[r2SCAN+rVV10] InSb (indium monoantimonide): heat of formation = -0.2 eV atom⁻¹; vs experiment: formation enthalpy = -7.44 kcal/mol (298 K)
[PBE] hexagonal manganese monoantimonide: ρ_calc = 7.22 g/cm3, energy relative to competing phases = 6 meV atom⁻¹, cohesive energy Ec = 3.30 eV atom⁻¹, D(EF) = 0.56 per eV per atom; vs experiment: density = 6.9 g/cm³
[r2SCAN+rVV10] monoclinic ReIrSi₂ (space group P2₁, monoclinic): heat of formation = -0.4 eV atom⁻¹
[r2SCAN] tetragonal Ni₂TeO₆ (space group P4₂/mnm, tetragonal): total magnetic moment per atom = 0.0 μB per atom
[r2SCAN] rhombohedral LuSc₃FeCo₃ (space group R-3m, rhombohedral): maximum local magnetic moment = 2.38 μB, magnetic polarization J = 0.22 T, absolute value of the spin polarization at EF = 41 %, E(lowest non-FM order) − E(FM) = 29 meV per magnetic atom
[r2SCAN] hexagonal CeNiZn (space group P-62m, hexagonal): heat of formation = -0.4 eV atom⁻¹
[r2SCAN+rVV10] tetragonal HgAs₂ (space group I4₁22, tetragonal): total magnetic moment per atom = 0.0 μB per atom
[r2SCAN] monoclinic K₄Ag₅O₁₀ (space group P2/m, monoclinic): heat of formation = -0.6 eV atom⁻¹
[r2SCAN] hexagonal Sc₃Pt₃Sn₂ (space group P6₃/mcm, hexagonal): total magnetic moment per atom = 0.0 μB per atom
[r2SCAN] orthorhombic GdAlC (space group Cmcm, orthorhombic): rigidity modulus = 64 GPa, modulus of elasticity in tension = 159 GPa
[r2SCAN] Sr4Pt3Ge5 (space group R3): heat of formation = -0.9 eV atom⁻¹
[PBE] monoclinic CuS₄ (space group P2, monoclinic): volume per atom = 32 Å3/atom